Computed values

When monoclinic Br2 S2 Zr1 (C2/m, monoclinic) (+2% (001) biaxial strain) is calculated with HSE06+D3, the lattice parameter a is 6.888 Å, the lattice constant b is 12.29 Å, the length of lattice vector c is 7.107 Å, the D_calc is 3.732 g/cc, the average nearest-neighbor distance is 2.427 Å and the shortest S nearest-neighbour distance is 2.038 Å. We ran r2SCAN on GaAl2P2Sb (I-4m2) and found that its enthalpy of formation is -0.44 eV/atom. We ran HISS on Zn2SnSiAs4 (I-42m) and found that its volume is 23.0 Å3/atom. When niggliite (PtSn) (-1.5% (0001) biaxial strain) is calculated with PBEsol, the lowest zone-center optical phonon frequency (negative if imaginary) is 84.98 1/cm. We ran PBEsol on rhombohedral B1 Cl2 K1 O3 Zn2 (R32, rhombohedral) (-0.75% (0001) biaxial strain) (remark: without LO-TO splitting) and found that its highest phonon wavenumber at q = 0 (without LO–TO splitting) is 1268 1/cm. We ran r2SCAN on monoclinic Al1 Na1 Te2 (C2, monoclinic) and found that its D_calc is 2.757 g/cc, its average nearest-neighbor distance is 2.760 Å, its lattice parameter a is 6.494 Å, its lattice constant b is 15.34 Å, its length of lattice vector c is 7.383 Å and its β angle of the conventional unit cell is 90.31 deg. We ran optB86b-vdW+U on rhombohedral Gd1 O2 Sc1 (R-3m, rhombohedral) (pressure: 12 GPa) and found that its volume is 15.9 Å3/atom. When Pb3Ge5 (Amm2) is calculated with PBEsol, the lowest zone-center optical phonon frequency (negative if imaginary) is 18.32 1/cm. When orthorhombic Be4 Cd1 S2 Se3 (Imm2, orthorhombic) is calculated with PET-MAD-S 1.6 (machine-learned potential), the enthalpy of formation is -0.96 eV/atom. When tetragonal Al4 As1 P2 Sb1 (I-4, tetragonal) is calculated with PET-OMat-S (machine-learned potential), the isotropic shear modulus μ (Hill approximation) is 38.80 GPa, the E_VRH is 97.93 GPa, the c11 is 104.2 GPa, the c12 is 50.03 GPa, the c13 is 51.54 GPa and the c33 is 102.4 GPa. We ran LDA on tetragonal Al1 In2 N1 Sb2 (I-4m2, tetragonal) (remark: doubtful: the cell is unstable against strain in DFT) and found that its c11 is 68.94 GPa, its c12 is 75.89 GPa, its c13 is 56.18 GPa, its c33 is 78.91 GPa and its c44 is 26.22 GPa. We ran HISS on cubic Cd2 Pt1 (Fm-3m, cubic) and found that its calculated bandgap energy is 0.00 eV. We ran LDA on tetragonal Cu4 Ni1 (I4/m, tetragonal) (lattice parameters set to TiCu4 values) and found that its density of electronic states g(E) within roughly 0.2 eV on either side of the Fermi level is 0.469 states/eV per atom. When rhombohedral Hg1 S1 Te4 Zn4 (R3m, rhombohedral) is calculated with SOGGA, the enthalpy of formation is -0.32 eV/atom. We ran r2SCAN+D3(BJ) on monoclinic As8 Ge1 Se8 Sn7 (P2, monoclinic) (pressure: 1 GPa) and found that its volume is 27.7 Å3/atom. We ran HSE06 on cubic Fe1 V3 (Pm-3n, cubic) (-2.25% (001) biaxial strain) and found that its volume is 11.6 Å3/atom.